1. Sc₂CoGa in P4/mmm, tetragonal: r2SCAN (remark: without LO-TO splitting) top zone-centre optical mode 266 cm^-1
2. Y3Mn2In3 in P-62m: HSE06 calculated Eg 0.00 eV